DFT results

In₂O₃ (space group C2/m) (at 10 GPa) was studied in r2SCAN, where its longest distance from O to its first shell of neighbours equals 2.346 Å and its change in volume equals -4.922 %.
Within r2SCAN, Au₅CaGe₂ (space group Immm) is found to have a density of 12.15 g/cm³, a mean distance to the nearest neighbour of 2.590 Å, a lattice constant a of 4.274 Å, a lattice constant b of 7.257 Å, a lattice constant c of 10.31 Å and a mean distance from the Ge site to its 7 nearest neighbours of 2.689 Å.